LDA (VWN) run on BaPtCdGa2 (space group I-4m2) finished: density of states within about 0.2 eV of the Fermi level = 0.654 states/eV per atom
LAK run on BaCaPBr (space group R-3m) (remark: doubtful) finished: hole mass (harmonic mean over directions) = 8.658 m_e
PBEsol run on K2PbAs2 (space group Ibam) finished: volume = 34.9 Å³/atom
HSE06+D3(BJ) run on C14H16Cl2N2O6 (space group P-1), +1.2% biaxial strain in the (100) plane (remark: doubtful) finished: hole mass (harmonic mean over directions) = 4.276 m_e
r2SCAN-L run on K3ClBr2 (space group P-3m1) finished: formation energy = -2.05 eV/atom
HSE06 run on HfVSe3Te (space group Pm) finished: calculated band gap = 0.00 eV
PBEsol run on Si3C2Ge (space group Cm), +1.5% biaxial strain in the (001) plane finished: longest distance from C to its first shell of neighbours = 2.053 Å, strain normal to the (001) plane = -1.107 %
HSE06+D3(BJ) run on Sb2Sc2Se3Te3 (space group R3m) finished: calculated smallest direct gap = 0.830 eV
HSE06 run on SrCoCuZn (space group R3m), on the lattice of SrPdCuZn finished: calculated band gap = 0.00 eV
PBEsol run on Hf8Co4As3P (space group Cm) finished: density of states within about 0.4 eV of the Fermi level = 0.721 states/eV per atom
PBEsol run on Li4HF3 (space group Pm-3m), +1.5% uniaxial strain along [111], other dimensions held finished: calculated smallest direct gap = 6.746 eV
SOGGA run on VWMoPd (space group P4mm), P4mm order with 29% unlike pairs (remark: doubtful: it includes the strain energy of another functional's geometry) finished: energy relative to the I4mm order = -16.38 meV/atom